| Compound | Symmetry | Theory | Volume per atom [Å³/atom] |
|---|---|---|---|
| titanium dibromide | No. 164 | HSEsol | 28 |